First-principles data

InGaZnO₄ in the amorphous phase, Zn atom (bonded to 4 O; 2.62 Å from the defect) at interstitial H (charge -1; as a hydroxyl; nearest metals Ga at 2.4 Å, Zn at 2.6 Å, In at 2.8 Å, Ga at 3.1 Å and Zn at 3.3 Å)
functional: LAK on r2SCAN geometries
remark: such values missed their lab check; a learned potential made the glass; metals trap two of the electrons, and in HSE06 such forms are almost never as stable as charge +1; includes a lasting rearrangement of the glass
⁶⁷Zn quadrupolar coupling constant C_Q: 11.3 MHz

antipolar orthorhombic (Pbca) ZrO₂ doped with 12.5 cat.% Er, charge-compensated by oxygen vacancies on 3.12% of the O sites, stress-free, one quasi-random Zr28Er4O62 cell
functional: r2SCAN+rVV10
ECN(Er): 6.6
mean interatomic distance from Er to its bonded neighbors: 2.266 Å
ECN(Zr): 6.6
mean interatomic distance from Zr to its bonded neighbors: 2.142 Å
ECN(O): 3.4
mean interatomic distance from O to its bonded neighbors: 2.152 Å

surface reaction CHCCCHCC_ads → CCCHCC_ads + CH_ads over Ru(10-11)
functional: r2SCAN+rVV10//rev-vdW-DF2
remark: the same calculation in rev-vdW-DF2 missed its lab check; no saddle, as the path falls straight to the products
peak energy of the proposed reaction pathway with respect to the adsorbed reactant: 0.95 eV

Sb(OH) + OH dissociation channel of the isolated Sb(OH)₂ molecule
functional: ωB97M-V//ωB97X-D3(BJ)
remark: not checked against measurements
bond strength (BDE, 0 K): 3.40 eV

a-HfO₂ (6.7 OH/nm²), reaction HfCp2Cl2 → HfC10H10Cl* + Cl* (HfCp2Cl2 = dichlorobis(cyclopentadienyl)hafnium), 1.19 nm² cell, gas at 10 Pa
functional: transition-state theory on optB88-vdW//r2SCAN+rVV10
remark: r2SCAN+rVV10 missed its lab check on sticking probabilities; one patch of a glass that a learned potential made; the product can fall back, so it assumes a further step that takes 1 s; the saddle covers only part of the step; with estimated vibrations
log10(net TOF / s⁻¹) at 150 °C, without competing reactions: -2.6
log10(net TOF / s⁻¹) at 250 °C, without competing reactions: -1.9
log10(net TOF / s⁻¹) at 350 °C, without competing reactions: -3.8
log10(net TOF / s⁻¹) at 450 °C, without competing reactions: -5.3

reactant complex of the gas-phase oxygen transfer RhCl(CO) + N2O → RhOCl(CO) + N2, triplet
functional: ωB97X-D3(BJ)
N-O bond length (bond that breaks during the reaction): 1.17 Å
MBO of the N–O bond that breaks in the reaction: 1.81
distance between the Rh and O atoms that become bonded in the reaction: 4.34 Å
Mayer bond order (MBO) of the Rh–O bond created during the reaction: 0.00

gaseous F2, name: fluorine
functional: ωB97M-V//ωB97X-D3(BJ)
ground-state spin multiplicity (2S + 1): 1

reaction Mo(CH2CHCH2)Cp(CO)2* → Mo(CH2CCH2)Cp(CO)2* + H* on Mo(321)
functional: rev-vdW-DF2
remark: this method puts whole depositions too far uphill
reaction energy at infinite separation of the adsorbed species: -0.50 eV

gaseous CH2, name: methylene
functional: ωB97M-V//ωB97X-D3(BJ)
adiabatic ionization potential: 10.28 eV
electron affinity (adiabatic): 0.65 eV

amorphous SiO2 with 4.1 OH per nm², reaction O-H* + WF6 → O-WF5* + HF at a full inhibitor layer of acetic acid (bound by AcOH + OH* → C2H3O2* + H2O; 3.4 per nm²), less one molecule per cell,, 1.45 nm² cell
functional: r2SCAN+rVV10
remark: one patch of a glass that a learned potential made; the slab has a lower form
H–F distance of the forming or breaking bond in the activated complex: 1.07 Å
W–O distance of the forming or breaking bond in the activated complex: 2.03 Å
O–H distance of the forming or breaking bond in the activated complex: 1.32 Å
W–F distance of the forming or breaking bond in the activated complex: 2.17 Å

a-HfO₂ on a-Al₂O₃, Hf atom (bonded to 5 O at 1.95 to 2.26 Å; 2.1 Å from the defect's centre; 0.4 Å into the amorphous HfO2 from the interface) at an O vacancy (charge 0; 0.3 Å into the amorphous Al2O3 from the interface) in a stack
functional: r2SCAN ΔSCF on HSE06 geometries
remark: atoms' shifts narrowly missed their lab check; one small model of the interface; the frozen core made Hf's shifts 21% too large in test molecules
Hf 4f core-level shift (CLS) referenced to the same atom in the defect-free cell: -0.62 eV

α-gallium(III) nitride, H–N complex (Hᵢ–Nᵢ), charge +1, spin 1/2, about C1 symmetry, nucleus: Ga with 4 N at 1.90 to 1.94 Å, 1.92 Å from the atom with the most spin
functional: DD-PBE0 on HSE06 geometries
remark: the isotropic part lacks core polarization
A_iso(⁶⁹Ga): -57.2 MHz
anisotropic part (A∥ − a_iso)/2 of the ⁶⁹Ga hyperfine interaction: -1.63 MHz

gas-phase reaction Hf(NHiPr)(NMe2)3 → Hf(NH2)(NMe2)3 + propene
functional: ωB97M-V//PBE0-D3(BJ)
remark: not checked against measurements
reaction enthalpy at 298 K: 69.3 kJ/mol
ΔG (298 K, 1 bar): 10 kJ/mol
ΔG (500 K, 1 bar): -32 kJ/mol
ΔG (700 K, 1 bar): -75 kJ/mol

near-interface regular oxygen atom, a-Al₂O₃ on a-InGa₃Zn₂O₈, 5.2 Å into the amorphous Al2O3 from interface 1, total charge +1, reaction: O-H → H on another O, sought towards the channel's middle
functional: HISS
remark: one path at one site in one model; not checked against measurements
activation energy for the reverse reaction, Ea,r: 1.13 eV

gaseous GaMe2(NH2), name: amidodimethylgallium
functional: ωB97M-V//ωB97X-D3(BJ)
ΔE for cation relaxation from the neutral equilibrium structure: -0.69 eV

CHNH₂* dissociation to CNH₂* + H* on the CoAl(110) surface exposing both Al and Co
functional: r2SCAN+rVV10//rev-vdW-DF2
remark: the same calculation in rev-vdW-DF2 missed its lab check; the saddle is mainly another motion than the bond's breaking; the slab's lower magnetic state isn't used
activation energy (Ea) relative to the adsorbed reactant state: 0.26 eV

polar o-Hf₀.₅Zr₀.₅O₂ co-doped on the cation sublattice with Gd (12.5%) and Nb (12.5%), stress-free, one quasi-random Hf12Zr12Gd4Nb4O64 cell
functional: DFT-HSE06
remark: not checked against measurements; uncertain, as one strain is very soft
bulk modulus (Voigt–Reuss–Hill average): 141 GPa
shear modulus G (VRH): 89 GPa

cubic Li₂PtSb in F-43m, r2SCAN structure
functional: LAK
ρ₀λ figure of merit in the constant-mean-free-path approximation: 11.7 ×10⁻¹⁶ Ω m²

beta-trisilicon tetranitride in P6₃/m, O in an interstitial position (Oᵢ), in its lowest form at each charge
functional: DFT-HSE06
remark: a doubtful state; it may have changed its form; not checked against measurements
formation enthalpy change of the defect in charge state -2 with +2% equibiaxial strain in the (001) plane, Fermi energy at the valence-band edge: -586 meV

rutile TiO₂–SnO₂ with (001) superlattice ordering, 3 and 3 cation planes in turn, stress-free, space group Amm2
functional: r2SCAN+rVV10
remark: not checked against measurements
effective co-ordination number of tin: 6
maximum displacement d_max of Sn from its ideal site: 0.07 Å
maximum displacement d_max of O from its ideal site: 0.11 Å

TiN(111) with F adsorbed at full coverage in the would-be N positions of the next layer, bis(cyclopentadienyl)ruthenium adsorbed, 0.93 nm² cell
functional: optB88-vdW//r2SCAN+rVV10
remark: not checked against measurements
molecular adsorption energy (negative if bound): -0.58 eV

wz-AlN with a cation-site Lu concentration of 33.3%, (0001) film at -1% biaxial strain, one quasi-random Al32Lu16N48 cell, single domain
functional: DFT (LDA)
remark: not checked against measurements
stiffness coefficient C11: 290 GPa
stiffness coefficient C12: 150 GPa
stiffness coefficient C13: 136 GPa
stiffness coefficient C33: 238 GPa
stiffness coefficient C44: 80 GPa

polar orthorhombic (Pca21) Hf0.5Zr0.5O2, (001) film at -3% biaxial strain, one quasi-random Hf16Zr16O64 cell, single domain, axis 1 the long one and 3 along the polarization as counted from fluorite
functional: r2SCAN+rVV10
remark: not checked against measurements; functionals disagree widely
piezoelectric stress coefficient e33: -0.55 C m⁻²

cubic Al₃Sc (scandium trialuminide) in Pm-3m, hydrogen atoms inserted at random interstitial positions, 12.0 per 100 lattice sites, begun on the site that a DFT search chose
functional: DFT-PBEsol
remark: the interstitials may not be on their most stable site
Fermi-level DOS per atom: 0.32 states/(eV atom)

cubic Si (elemental silicon) in Fd-3m, Si primary knock-on atom (PKA), bonded to 4 Si, 144-atom cell at 0 K, kicked along [-0.04 -0.73 1], 35° from pointing at a bonded neighbour, on a line that passes 0.6 Å from the Si atom 3.8 Å ahead
functional: r2SCAN molecular dynamics
remark: not checked against measurements; may be too low, as the damage wasn't relaxed; from the kinematics of one head-on collision with a free atom
threshold Xe ion energy for any lasting displacement damage: 44.8 eV
knock-on threshold Eth (incident electron energy, any stable defect): 264 keV

amorphous Ga-Zn oxide (Ga:Zn = 1:5), Zn atom (neighbours O at 1.92, 1.97, 2.05 and 2.08 Å; nearest metal Zn at 2.87 Å; 4.37 Å from the defect) at an O vacancy (charge +1; the missing O was bonded to 4 Zn; nearest metals Zn at 2.0 Å, Zn at 2.0 Å, Zn at 2.1 Å, Zn at 2.2 Å and Zn at 2.8 Å)
functional: HSE06 on r2SCAN geometries
remark: not checked against measurements; a learned potential made the glass; it may ionize in a larger cell; the isotropic part lacks core polarization; this form is never the stable one in HSE06
a_iso(⁶⁷Zn): 24.0 MHz
smallest-magnitude principal value of the ⁶⁷Zn hyperfine tensor: 23.6 MHz
intermediate-magnitude principal value of the ⁶⁷Zn hyperfine tensor: 23.7 MHz
largest-magnitude principal component of the zinc-67 hyperfine interaction: 24.9 MHz

*CH₂CHC → *CHCHC + *H over Co(0001)
functional: rev-vdW-DF2
length of the breaking C-H bond in the transition state: 1.66 Å
magnitude of the imaginary frequency at the transition state in the rigid-slab approximation: 805 cm^-1
net adsorbate charge at the transition state from Bader analysis: -0.87 e
E_ZPE(TS) − E_ZPE(IS): -0.14 eV

isolated system of one neutral boron atom and one neutral molybdenum atom, lowest electronic state found, head-on collision, by centre-of-mass energy
functional: scalar-relativistic LDA
remark: not checked against measurements
apsis of the collision at 1 eV: 1.356 Å
apsis of the collision at 3 eV: 1.301 Å
apsis of the collision at 10 eV: 1.179 Å
apsis of the collision at 30 eV: 1.004 Å
apsis of the collision at 100 eV: 0.784 Å
apsis of the collision at 300 eV: 0.576 Å

gas-phase dissociation MoO2Cl(OEt)⁺ → MoO2(OEt)⁺ + Cl
functional: ωB97M-V//ωB97X-D3(BJ)
remark: not checked against measurements; the ion is at best metastable
energy of dissociation at 0 K: 2.37 eV

cubic NiSi₂ (nickel disilicide) in Fm-3m, freestanding 0.62-nm-thick (111)-oriented thin film, 6 atomic layers, both faces Si-terminated and cut 0.78 Å above the next Ni layer, with 8 F atoms/nm² adsorbed in an ordered layer on the top face
functional: PBEsol on rescaled r2SCAN geometries
Fermi-level DOS normalized per conductor atom: 0.438 states/(eV atom)

Al in Fm-3m
functional: RPBE on rescaled r2SCAN geometries
remark: not checked against measurements
ballistic conductance per cross-sectional area of the bulk crystal for [110] transport at 300 K: 1.44 ×10¹⁵ S/m²

Sc-doped InGaZnO₄ (R3m, 25% of Ga sites substituted, 3.1×10²¹ cm⁻³), crystal with Ga and Zn in separate layers, periodic array of neutral dopants, at the undoped r2SCAN lattice, no spin-orbit coupling
functional: HSE06 on r2SCAN geometries
remark: not checked against measurements
ΔE_VBM (doped minus undoped, host cores aligned): -0.007 eV
unfolded spectral weight of the valence band maximum: 98 %
VBM weight on Sc: 0.6 %
CBM shift upon doping, with host-core alignment: 0.237 eV
unfolded spectral weight of the conduction band minimum: 93 %
Sc share of the CB edge: 1.6 %